Crystal; Symmetry; Case; Theory; Remark; Result
In4AlGaSe3S3; Cm, #8; -; PBE+D3(BJ); -; "hole effective mass (harmonic mean over directions) 0.428 mₑ; formation energy referenced to the Cm phases of In4Ga2Se3S3 and In4Al2Se3S3 -8.649 meV per atom"
InAlO3; R3m, #160; -; PBE; doubtful; hole effective mass (harmonic mean over directions) 1.536 mₑ
CaH2GeO4; I-42d, #122; -; LAK; -; hole effective mass (harmonic mean over directions) 2.826 mₑ
Ge2SnN4; Pm; -; PBEsol+D3(BJ); doubtful; hole effective mass (harmonic mean over directions) 3.852 mₑ
ordered GeSe0.75S0.25; Pm, #6; -; LDA; -; hole effective mass (harmonic mean over directions) 0.528 mₑ
Al2Ga4PN5; P1, #1; -; PBEsol; doubtful; hole effective mass (harmonic mean over directions) 0.768 mₑ
ScYO3; Cm, #8; -; PBEsol; doubtful; hole effective mass (harmonic mean over directions) 1.327 mₑ
TiRuO3; R3c, #161; -; r2SCAN+rVV10; -; hole effective mass (harmonic mean over directions) 1.087 mₑ
Ba2CaMoO6; Fm-3m, #225; -; PBE; doubtful; hole effective mass (harmonic mean over directions) 1.879 mₑ
BN; P-6m2, #187; -; PW91; doubtful; hole effective mass (harmonic mean over directions) 0.945 mₑ
Y4TaSbNb2O16; C2, #5; -; PBE; doubtful; hole effective mass (harmonic mean over directions) 4.001 mₑ
WSSe; P-3m1, #164; freestanding sheet, 1 layer; WC; -; hole effective mass (harmonic mean over directions) 0.471 mₑ